Relaxed structures from a DFT study of Er on Sb's site in BiSbTe3 (P2/m)

They can include metastable forms and reference structures, such as a clean host or a free molecule. Learned potentials proposed many of the starting structures, and made any amorphous part.

A periodic cell (Bi10ErSb9Te30), relaxed in r2SCAN+rVV10 with forces of up to 0.12 eV/Å left:
50
Lattice="-7.5259 8.6777 0.0044 5.0161 4.3389 10.3884 2.5098 8.6777 -10.3928" pbc="T T T"
Te -5.01 17.348 -10.381
Sb 1.282 10.859 -8.407
Bi -2.535 13.02 -8.409
Te 0.092 8.674 -6.686
Te 0.081 13.012 -6.737
Te 3.728 10.854 -6.636
Te -3.785 15.179 -6.631
Te -1.206 6.509 -3.782
Te -1.19 15.173 -3.762
Te 2.397 8.678 -3.692
Te -1.192 10.837 -3.705
Te -5.101 13.01 -3.689
Te 2.431 13.028 -3.641
Bi -2.505 8.67 -2.059
Bi 5.023 13.011 -2.062
Bi -2.524 17.325 -2.069
Sb 1.26 6.514 -2.037
Sb -6.287 10.833 -2
Bi -2.495 12.994 -2.047
Sb 1.273 15.17 -2.006
Er 1.257 10.839 -1.885
Te -0.004 4.334 -0.008
Te -3.762 6.509 -0.005
Te 3.744 6.512 -0.015
Te 0.009 8.71 -0.041
Te -3.751 10.841 -0.005
Te 3.747 10.857 -0.04
Te 0.047 12.978 -0.031
Te 3.773 15.182 -0.01
Te -0.008 17.35 -0.004
Bi 2.501 4.352 2.015
Sb -1.254 6.485 2.007
Bi -5.02 8.695 2.024
Bi 2.509 8.678 2.035
Sb -1.232 10.846 1.994
Sb 6.338 10.868 2.03
Bi 2.506 13.028 2.043
Sb -1.259 15.218 2.01
Te 1.236 6.516 3.74
Te -2.406 8.66 3.679
Te 5.103 8.658 3.696
Te -2.417 12.989 3.679
Te 1.186 15.191 3.719
Te 1.224 10.844 3.76
Te 3.813 6.514 6.617
Te -3.732 10.838 6.622
Te -0.089 8.701 6.706
Te -0.105 13.023 6.7
Bi 2.525 8.669 8.347
Sb -1.281 10.834 8.397

A periodic cell (Bi10ErSb9Te30, charge +2), relaxed in r2SCAN+rVV10:
50
Lattice="-7.5259 8.6777 0.0044 5.0161 4.3389 10.3884 2.5098 8.6777 -10.3928" pbc="T T T"
Bi -2.485 13.01 -8.39
Sb 1.257 10.818 -8.344
Te 0.09 8.717 -6.646
Te 0.086 12.953 -6.64
Te -3.776 15.238 -6.603
Te -1.208 6.492 -3.792
Te 2.553 9.476 -3.792
Te 2.527 12.326 -3.76
Te -5.137 12.961 -3.699
Te -1.243 15.23 -3.746
Te -1.211 10.864 -3.629
Bi -2.491 8.65 -2.063
Sb -6.281 10.745 -2.056
Bi 5.097 12.919 -2.079
Bi -2.492 17.449 -2.078
Bi -2.558 13.052 -2.046
Sb 1.141 6.292 -1.947
Sb 1.154 15.37 -1.882
Er 1.054 10.855 -1.546
Te 0.035 4.366 -0.142
Te 0.044 17.327 -0.099
Te -3.716 6.426 -0.03
Te 3.754 6.602 -0.046
Te -0.041 8.609 0.037
Te -3.761 10.835 -0.049
Te 3.725 10.863 0.047
Te 3.76 15.182 -0.044
Te -0.003 21.636 -0.015
Te -0.04 13.092 0.058
Bi 2.549 4.405 1.89
Bi -4.973 8.639 1.894
Sb -1.269 10.838 2.037
Bi 2.419 13.04 2.033
Sb -1.248 6.463 2.093
Bi 2.492 8.677 2.078
Sb -1.304 15.253 2.112
Sb 6.316 10.927 2.165
Te 1.324 2.167 3.524
Te -2.43 8.629 3.692
Te -2.469 13.012 3.684
Te 1.217 6.438 3.781
Te 5.057 8.701 3.78
Te 1.199 10.866 3.779
Te 1.173 15.216 3.756
Te 3.775 6.443 6.568
Te -3.583 10.857 6.614
Te -0.049 13.014 6.633
Te -0.117 8.678 6.661
Bi 2.465 8.601 8.268
Sb -1.17 10.886 8.376

A periodic cell (Bi20ErSb19Te60), relaxed in r2SCAN+rVV10:
100
Lattice="10.0357 4.3389 -10.3972 -2.5098 13.0166 10.3928 12.5419 4.3389 10.384" pbc="T T T"
Te 7.594 4.344 -6.712
Te 11.224 6.515 -6.647
Te 6.336 6.506 -3.751
Te 13.868 6.505 -3.787
Te 9.971 4.33 -3.672
Te 9.968 8.687 -3.675
Bi 5.031 4.358 -2.064
Bi 12.55 8.689 -2.07
Sb 16.293 6.505 -2.014
Sb 8.788 10.848 -2.039
Er 8.767 6.511 -1.887
Te 11.246 6.506 -0.055
Te 3.766 2.172 -0.008
Te 7.546 4.374 -0.048
Te 3.766 6.511 -0.016
Te 7.544 8.643 -0.048
Te 15.056 8.677 -0.02
Te 11.286 10.843 -0.037
Te 7.523 13.027 -0.012
Bi 2.491 4.344 2.016
Bi 10.028 4.335 2.025
Sb 6.281 6.512 1.996
Sb 13.856 6.515 2.023
Bi 2.494 8.679 2.009
Bi 10.03 8.684 2.016
Bi 17.556 8.689 1.997
Sb 6.268 10.89 2.022
Sb 13.818 10.856 1.966
Sb 21.333 10.852 1.988
Bi 10.031 13.023 1.997
Bi 17.553 13.017 2.019
Sb 6.299 15.197 1.968
Sb 13.822 15.178 1.959
Bi 10.014 17.362 2.008
Te 5.083 4.353 3.681
Te 1.195 6.529 3.735
Te 8.716 6.515 3.744
Te 16.247 6.511 3.738
Te 5.085 8.679 3.677
Te 12.607 8.689 3.673
Te 8.725 10.851 3.736
Te 16.218 10.851 3.722
Te 5.08 13.022 3.679
Te 12.613 13.023 3.662
Te 20.136 13.024 3.683
Te 8.726 15.176 3.72
Te 16.236 15.192 3.735
Te 12.609 17.355 3.681
Te 3.844 6.512 6.624
Te 11.361 6.508 6.62
Te 11.359 10.847 6.618
Te 3.833 10.851 6.623
Te 3.835 15.189 6.613
Te 11.369 15.176 6.619
Te 18.883 15.184 6.593
Te 7.461 4.336 6.685
Te -0.066 8.694 6.689
Te 7.462 8.675 6.685
Te 14.977 8.669 6.685
Te 7.46 12.999 6.687
Te 14.978 13.018 6.681
Te 14.989 17.352 6.68
Bi 10.045 4.34 8.34
Bi 2.522 8.686 8.348
Bi 10.049 8.684 8.339
Bi 2.528 13.03 8.349
Bi 10.047 13.017 8.345
Bi 17.576 13.006 8.304
Bi 10.041 17.348 8.316
Bi 17.58 17.351 8.336
Sb 6.265 6.505 8.381
Sb 13.79 6.511 8.379
Sb 6.26 10.849 8.383
Sb 13.786 10.848 8.379
Sb -1.265 10.851 8.389
Sb 6.278 15.193 8.354
Sb 13.793 15.189 8.38
Te 12.539 4.343 10.384
Te 8.786 6.514 10.382
Te 5.019 8.679 10.381
Te 12.542 8.681 10.377
Te 8.781 10.848 10.379
Te 1.259 10.854 10.375
Te 5.016 13.013 10.386
Te 12.543 13.02 10.375
Te 8.783 15.188 10.376
Te 16.312 15.193 10.369
Te 12.544 17.358 10.376
Te 16.308 19.528 10.365
Sb 11.303 10.849 12.377
Bi 7.515 13.013 12.403
Sb 3.752 15.145 12.418
Sb 11.301 15.185 12.366
Bi 15.036 17.341 12.371
Te 10.102 13.026 14.066
Te 6.21 15.192 14.138
Te 13.731 15.196 14.123
Te 10.098 17.358 14.072
Te 8.85 15.188 17.011
Te 12.478 17.355 17.076

A periodic cell (Bi10ErSb9Te30), relaxed in HSE06:
50
Lattice="-7.5259 8.6777 0.0044 5.0161 4.3389 10.3884 2.5098 8.6777 -10.3928" pbc="T T T"
Te -5.01 17.35 -10.37
Sb 1.287 10.871 -8.424
Bi -2.535 13.022 -8.431
Te 0.09 13.016 -6.757
Te 0.095 8.683 -6.714
Te 3.714 10.86 -6.673
Te -3.798 15.182 -6.669
Te -1.193 6.507 -3.747
Te 2.426 8.632 -3.674
Te -1.225 10.836 -3.701
Te -5.111 13 -3.659
Te -1.175 15.166 -3.729
Te 2.445 13.063 -3.633
Bi -2.504 8.671 -2.054
Bi 5.026 13.009 -2.051
Bi -2.517 17.312 -2.055
Sb 1.264 6.505 -2.031
Sb -6.283 10.824 -1.991
Bi -2.498 12.988 -2.04
Sb 1.275 15.169 -2.002
Er 1.255 10.837 -1.869
Te -0.007 4.327 0.002
Te -3.763 6.505 0.001
Te 3.742 6.512 -0.01
Te 0.009 8.71 -0.042
Te -3.751 10.838 -0.003
Te 3.746 10.854 -0.045
Te 0.038 12.978 -0.038
Te 3.772 15.184 -0.008
Te -0.004 17.356 0.009
Bi 2.502 4.355 2
Sb -1.261 6.481 2.014
Bi -5.021 8.703 2.007
Bi 2.501 8.678 2.017
Sb -1.236 10.854 1.99
Sb 6.347 10.886 2.03
Bi 2.506 13.029 2.029
Sb -1.256 15.233 2.017
Te 1.222 6.519 3.706
Te -2.408 8.668 3.654
Te 5.105 8.66 3.667
Te 1.204 10.848 3.722
Te -2.417 12.997 3.652
Te 1.177 15.19 3.691
Te 3.834 6.509 6.657
Te -0.091 8.701 6.734
Te -3.718 10.832 6.66
Te -0.113 13.012 6.729
Bi 2.531 8.667 8.36
Sb -1.28 10.824 8.408

A periodic cell (Bi10ErSb9Te30, charge +2), relaxed in HSE06 with forces of up to 0.12 eV/Å left:
50
Lattice="-7.5259 8.6777 0.0044 5.0161 4.3389 10.3884 2.5098 8.6777 -10.3928" pbc="T T T"
Bi -2.471 13.003 -8.4
Sb 1.256 10.817 -8.339
Te 0.099 8.722 -6.685
Te 0.087 12.944 -6.662
Te -3.772 15.225 -6.656
Te -1.215 6.472 -3.76
Te 2.583 9.49 -3.801
Te 2.564 12.276 -3.775
Te -5.149 12.946 -3.682
Te -1.249 15.245 -3.702
Te -1.209 10.862 -3.611
Bi -2.49 8.648 -2.063
Sb -6.281 10.737 -2.051
Bi 5.103 12.908 -2.07
Bi -2.493 17.459 -2.067
Bi -2.565 13.044 -2.047
Sb 1.134 6.273 -1.949
Sb 1.149 15.396 -1.871
Er 1.069 10.848 -1.543
Te 0.039 4.379 -0.148
Te 0.05 17.316 -0.097
Te -3.721 6.427 -0.02
Te 3.752 6.601 -0.037
Te -0.054 8.598 0.048
Te -3.761 10.833 -0.044
Te 3.729 10.861 0.049
Te 3.751 15.187 -0.037
Te -0.004 21.64 -0.013
Te -0.045 13.098 0.066
Bi 2.555 4.406 1.887
Bi -4.975 8.646 1.885
Sb -1.269 10.843 2.037
Bi 2.407 13.042 2.014
Sb -1.255 6.471 2.113
Bi 2.497 8.686 2.06
Sb -1.314 15.257 2.124
Sb 6.321 10.933 2.168
Te 1.312 2.171 3.483
Te 1.222 6.453 3.732
Te -2.433 8.636 3.677
Te 1.194 10.873 3.746
Te -2.464 13.015 3.67
Te 1.161 15.21 3.722
Te 5.059 8.71 3.771
Te 3.782 6.438 6.608
Te -0.129 8.701 6.688
Te -3.574 10.858 6.654
Te -0.06 13.009 6.657
Bi 2.45 8.597 8.281
Sb -1.167 10.895 8.388

A periodic cell (Bi10ErSb9Te30), relaxed in DD-RSH-CAM:
50
Lattice="-7.5259 8.6777 0.0044 5.0161 4.3389 10.3884 2.5098 8.6777 -10.3928" pbc="T T T"
Te -5.009 17.349 -10.374
Sb 1.285 10.867 -8.416
Bi -2.532 13.021 -8.415
Te 0.098 8.682 -6.69
Te 0.089 13.011 -6.734
Te 3.717 10.859 -6.642
Te -3.791 15.181 -6.639
Te -1.199 6.507 -3.777
Te -1.179 15.17 -3.758
Te 2.416 8.64 -3.7
Te -1.219 10.836 -3.726
Te -5.112 13.003 -3.682
Te 2.44 13.06 -3.654
Bi -2.505 8.669 -2.065
Bi -2.498 12.991 -2.051
Bi 5.025 13.01 -2.064
Bi -2.519 17.316 -2.068
Sb 1.26 6.508 -2.036
Sb -6.284 10.827 -1.996
Sb 1.272 15.17 -2.005
Er 1.254 10.838 -1.88
Te -0.005 4.33 -0.002
Te -3.763 6.507 -0.001
Te 3.742 6.511 -0.012
Te 0.006 8.704 -0.037
Te -3.751 10.838 -0.005
Te 3.754 10.856 -0.04
Te 0.038 12.985 -0.032
Te 3.771 15.182 -0.01
Te -0.006 17.354 0.004
Bi 2.503 4.354 2.013
Sb -1.257 6.48 2.017
Bi -5.019 8.701 2.021
Bi 2.505 8.679 2.032
Sb -1.233 10.85 1.993
Sb 6.347 10.88 2.036
Bi 2.507 13.029 2.042
Sb -1.257 15.229 2.019
Te 1.228 6.518 3.735
Te -2.405 8.665 3.676
Te 5.107 8.662 3.692
Te -2.414 12.993 3.676
Te 1.177 15.191 3.717
Te 1.209 10.847 3.752
Te 3.83 6.51 6.626
Te -3.723 10.834 6.63
Te -0.094 8.703 6.711
Te -0.115 13.015 6.707
Bi 2.528 8.667 8.347
Sb -1.282 10.827 8.403

A periodic cell (Bi10ErSb9Te30, charge +2), relaxed in DD-RSH-CAM:
50
Lattice="-7.5259 8.6777 0.0044 5.0161 4.3389 10.3884 2.5098 8.6777 -10.3928" pbc="T T T"
Bi -2.476 13.005 -8.386
Sb 1.256 10.818 -8.336
Te 0.094 8.722 -6.656
Te 0.085 12.942 -6.638
Te -3.766 15.231 -6.625
Te -1.211 6.481 -3.791
Te 2.571 9.487 -3.817
Te 2.545 12.293 -3.796
Te -5.149 12.956 -3.706
Te -1.243 15.237 -3.733
Te -1.206 10.862 -3.636
Bi -2.496 8.647 -2.074
Sb -6.283 10.745 -2.056
Bi 5.094 12.912 -2.085
Bi -2.562 13.046 -2.057
Bi -2.493 17.453 -2.08
Sb 1.142 6.29 -1.954
Sb 1.157 15.379 -1.88
Er 1.062 10.851 -1.548
Te 0.036 4.371 -0.146
Te 0.046 17.322 -0.097
Te -3.718 6.424 -0.024
Te 3.753 6.602 -0.041
Te -3.76 10.834 -0.048
Te 3.756 15.188 -0.038
Te -0.007 21.638 -0.014
Te -0.058 8.591 0.051
Te 3.737 10.86 0.05
Te -0.049 13.106 0.073
Bi 2.555 4.405 1.894
Bi -4.971 8.643 1.893
Sb -1.268 10.84 2.043
Bi 2.418 13.04 2.03
Sb -1.255 6.462 2.116
Bi 2.498 8.687 2.076
Sb -1.312 15.261 2.125
Sb 6.317 10.929 2.176
Te 1.32 2.168 3.51
Te -2.43 8.632 3.697
Te -2.461 13.012 3.689
Te 1.162 15.211 3.747
Te 1.227 6.448 3.761
Te 5.057 8.707 3.8
Te 1.202 10.871 3.777
Te 3.775 6.44 6.576
Te -3.576 10.858 6.626
Te -0.063 13.013 6.634
Te -0.13 8.693 6.665
Bi 2.456 8.601 8.267
Sb -1.17 10.89 8.383
